First-principles data

Crystal, Symmetry, Method, Volume per atom [A^3/atom]
LuFe4B, P6/mmm, r²SCAN, 12.7